Task: estimate the transition-state theory on rev-vdW-DF2//r²SCAN+rVV10 result for H2O adsorbed on a full inhibitor layer of butanethiol (bound by BuSH → C4H9S* + ½ H2; 5.7 per nm²) on bare Ru(0001) (1.57 nm² cell, gas at 10 Pa) (remark: r2SCAN+rVV10 missed its lab check on layers' densities and losses).
Answer: log10 of the fractional coverage of physisorbed or chemisorbed intact molecules in equilibrium with the gas at 250 °C, not counting reactions -11.7

Q: What does transition-state theory on HSE06-D3(BJ)//r²SCAN+rVV10 give for H2 adsorbed on a-Ta2O5 surface (4.7 OH·nm⁻²) after conversion of Mo(CO)6 to Mo(CO)5* with CO evolution (1.27 nm² cell, gas at 10 Pa) (remark: not checked against measurements; one patch of a glass that a learned potential made; the slab has a lower form)?
A: The log10 of the fractional coverage of physisorbed or chemisorbed intact molecules in equilibrium with the gas at 250 °C, not counting reactions is -7.0.

Q: What does transition-state theory on rev-vdW-DF2//r²SCAN+rVV10 give for (cyclopentadienyl)tris(dimethylamido)hafnium adsorbed on a full inhibitor layer of pyrrole (bound by pyrrole → C4H4N* + ½ H2; 4.0 per nm²), less one molecule per cell, on bare Cu(111) slab (1.48 nm² cell, gas at 10 Pa) (remark: not checked against measurements; with estimated vibrations)?
A: The log10 of the fractional coverage of physisorbed or chemisorbed intact molecules in equilibrium with the gas at 250 °C, not counting reactions is -6.9.

Task: estimate the transition-state theory on rev-vdW-DF2//r²SCAN+rVV10 result for (benzene)(1,3-cyclohexadiene)ruthenium adsorbed on methylated amorphous SiO2 (a model of SiOCH), with 2.8 Si-CH3 and 1.4 OH per nm² (1.45 nm² cell, gas at 10 Pa) (remark: not checked against measurements; one patch of a glass that a learned potential made; the slab may have a lower form).
Answer: log10 of the fractional coverage of physisorbed or chemisorbed intact molecules in equilibrium with the gas at 250 °C, not counting reactions -8.5

Task: estimate the transition-state theory on rev-vdW-DF2//r²SCAN+rVV10 result for tetrakis(dimethylamido)titanium adsorbed on bare W(110) (1.13 nm² cell, gas at 10 Pa) (remark: this method missed its lab check on desorption).
Answer: log10 of the fractional coverage of physisorbed or chemisorbed intact molecules in equilibrium with the gas at 250 °C, not counting reactions 0.0

Task: estimate the transition-state theory on rev-vdW-DF2//r²SCAN+rVV10 result for MoCl5 adsorbed on a full inhibitor layer of benzaldehyde (bound by benzaldehyde → C7H5O* + ½ H2; 2.0 per nm²) on bare Mo(110) slab (1.54 nm² cell, gas at 10 Pa) (remark: not checked against measurements; with estimated vibrations).
Answer: log10 of the fractional coverage of physisorbed or chemisorbed intact molecules in equilibrium with the gas at 400 °C, not counting reactions 0.0

Q: What does transition-state theory on optB88-vdW//r²SCAN+rVV10 give for (dimethylamino)trimethylsilane adsorbed on amorphous Al2O3 with a surface F density of 7.2 nm⁻² (1.11 nm² cell, gas at 10 Pa) (remark: not checked against measurements; one patch of a glass that a learned potential made; the slab has a lower form)?
A: The log10 of the fractional coverage of physisorbed or chemisorbed intact molecules in equilibrium with the gas at 250 °C, not counting reactions is 0.0.

Task: estimate the transition-state theory on rev-vdW-DF2//r²SCAN+rVV10 result for (1-ethyl-1,4-cyclohexadiene)(ethylbenzene)ruthenium adsorbed on a full inhibitor layer of butylphosphonic acid (bound by BuPO3H2 → PC4H10O3* + ½ H2; 5.6 per nm²), less one molecule per cell, on pristine TiN(100) (1.78 nm² cell, gas at 10 Pa) (remark: not checked against measurements; its electronic state is in doubt; with estimated vibrations).
Answer: log10 of the fractional coverage of physisorbed or chemisorbed intact molecules in equilibrium with the gas at 250 °C, not counting reactions -11.1

Q: What does transition-state theory on HSE06-D3(BJ)//r²SCAN+rVV10 give for (dimethylamino)trimethylsilane adsorbed on amorphous HfO2 with 6.7 F per nm² (1.19 nm² cell, gas at 10 Pa) (remark: not checked against measurements; one patch of a glass that a learned potential made; the slab has a lower form)?
A: The log10 of the fractional coverage of physisorbed or chemisorbed intact molecules in equilibrium with the gas at 250 °C, not counting reactions is -0.5.

Q: What does transition-state theory on ωB97M-V//r²SCAN+rVV10 give for tetrakis(dimethylamido)hafnium adsorbed on a full inhibitor layer of 1,2,4-triazole (bound by triazole + NH2* → C2H2N3* + NH3; 3.4 per nm²) on amorphous Si3N4 surface with 4.3 NH2 nm⁻² and 4.3 NH nm⁻² (1.16 nm² cell, gas at 10 Pa) (remark: not checked against measurements; one patch of a glass that a learned potential made; the slab has a lower form; with estimated vibrations)?
A: The log10 of the fractional coverage of physisorbed or chemisorbed intact molecules in equilibrium with the gas at 250 °C, not counting reactions is -7.7.